Crystal  Symmetry  System  Method  Remark  Average electron effective mass [m_0]
trigonal Cd3Zn3Se5Te  P3m1  +1.6% biaxial strain in (0001), no Poisson relaxation  HSE06  -  0.12
LiAgB2S4  I-4  +1.12% shear strain between [110] and [001]  HSE06  -  0.42
C4H11NO2S  Pmn21  -  r²SCAN+D3(BJ)  -  0.98
monoclinic AcLaTl2Te3Se  C2/m  +1% biaxial strain in (001), no Poisson relaxation  PBEsol  -  0.70
orthorhombic C3H5I5NNb  Pna21  -  LDA  -  2.32
triclinic C14H12N2O4  P-1  -  HSE06+D3(BJ)  doubtful  2.66
rhombohedral NaCdCl3  R-3  fixed NaCdBr3 cell  HLE17  -  0.62
orthorhombic Cs4Ca2Cl4IBr3  Amm2  +1% axial strain in the [010] direction  PBEsol  -  0.36